Sr5Sm2O8 (P-3m1)
functional: r²SCAN
density: 5.56 g/cm³
energy above competing phases: 83 meV/atom

HfNb3C2Te4 (P-3m1)
functional: GGA-PBE
density: 7.65 g/cm³
energy above competing phases: 53 meV/atom
cohesive energy: 5.85 eV/atom
states at Fermi level: 0.62 per eV per atom

U3AsN4 (R-3m)
functional: r²SCAN
density: 11.39 g/cm³
cohesive energy: 6.38 eV/atom
states at Fermi level: 0.43 per eV per atom

Cs3NiCoO5 (P2_1/m)
functional: r²SCAN
density: 4.32 g/cm³
cohesive energy: 3.92 eV/atom
states at Fermi level: 0.152 per eV per atom